DFT results

HSE06 ΔSCF on r2SCAN+rVV10 geometries predicts that a surface F atom (bonded to Al, and to Ga of the adsorbate; 0.1 Å below the adsorbate-free surface's top heavy atom; one of 2 alike) beside reacted GaMe3 (split into C2H6Ga (on Al and F) and CH3 (on Al)) on AlN(0001), with three F for every four top Al atoms (coverage 1.00 per nm²) (remark: its lab check passed, but had no case like this; the slab has an unscreened polarization field; the slab's own field lowers the top's lines by roughly 0.55 eV against the substrate's; other products may be lower) has an E<sub>B</sub>(F 1s) (adsorbate-free surface E<sub>vac</sub> = 0, calibrated to one experimental line) of 692.13 eV.